When a Zn atom (bonded to 2 O; to 3 O without the defect; 1.39 Å from the defect) at an O vacancy holding one H (charge -1; as H on metal; the missing O was bonded to 3 In and 1 Ga; nearest metals Zn at 1.4 Å, In at 1.8 Å, In at 2.3 Å, Ga at 3.0 Å and Ga at 3.5 Å) in a-InGaZnO4 (low density, 5.53 g/cc) is calculated with LAK on r2SCAN geometries (remark: such values missed their lab check; a learned potential made the glass; metals trap two of the electrons, and in HSE06 such forms are almost never as stable as charge +1; includes a lasting rearrangement of the glass), the ⁶⁷Zn quadrupole coupling constant (C_Q) is 31.1 MHz.